DFT results

Compound & Case & Theory & Result \\
\hline
gaseous Mg(vinyl)2 & name: divinylmagnesium & ωB97X-D3(BJ) & Mg-C distance (center to ligand) 2.069 Å; C-Mg-C angle 177 degrees \\
gaseous MgCpCl & - & PBE0-D3(BJ) & Mg-C distance (centre to ligand) 2.292 Å; Mg-Cl distance (centre to ligand) 2.189 Å; intrinsic atomic orbital charge on the central Mg 1.69 e; Bader charge on the central Mg 1.69 e \\